DFT results

compound & system & method & remark & k$_t$^2 [%] \\
\hline
Gd-substituted wurtzite AlN (16.7% cation-site substitution) & (0001) film, equibiaxial strain -2%, one SQS realization, cell contents Al$_{40}$Gd$_8$N$_{48}$ & LDA & the same calculation in r2SCAN+rVV10 missed its lab check & 5.0 \\
Y-substituted wurtzite AlN (8.33% cation-site substitution) & (0001) film, equibiaxial strain +1%, one SQS realization, cell contents Al$_{44}$Y$_4$N$_{48}$ & r2SCAN+rVV10 & this method missed its lab check & 11.3 \\
wurtzite ZnO with Ga on 4.17% of the cation sites and compensating vacancies on 2.08% of the cation sites & stress-free, one quasi-random Zn45Ga2O48 cell & r²SCAN & not checked against measurements & 7.5 \\
wurtzite-structure AlN containing 16.7 at.% calcium and 16.7 at.% silicon relative to total cations & (0001) film, equibiaxial strain -1%, one SQS realization, cell contents Al$_{32}$Ca$_8$Si$_8$N$_{48}$ & r²SCAN & the same calculation in r2SCAN+rVV10 missed its lab check; functionals disagree widely & 1.0 \\
wurtzite-structure AlN containing 8.33 at.% magnesium and 8.33 at.% titanium relative to total cations & (0001) film, equibiaxial strain 0%, one SQS realization, cell contents Al$_{40}$Mg$_4$Ti$_4$N$_{48}$ & PBEsol & the same calculation in r2SCAN+rVV10 missed its lab check & 11.2 \\
wurtzite AlN with O on 6.25% of the anion sites and compensating vacancies on 2.08% of the cation sites & (0001) film at +3% biaxial strain, Al47N45O3 cell & r²SCAN & the same calculation in r2SCAN+rVV10 missed its lab check & 14.7 \\
wurtzite-structure AlN containing 16.7 at.% magnesium and 16.7 at.% titanium relative to total cations & (0001) film, equibiaxial strain -3%, one SQS realization, cell contents Al$_{32}$Mg$_8$Ti$_8$N$_{48}$ & PBEsol & the same calculation in r2SCAN+rVV10 missed its lab check & 3.9 \\
Sc-doped wurtzite GaN with Sc on 50% of cation sites, confined to alternate (0001) planes & fully relaxed Ga$_{24}$Sc$_{24}$N$_{48}$ supercell & r2SCAN+rVV10 & not checked against measurements & 10.0 \\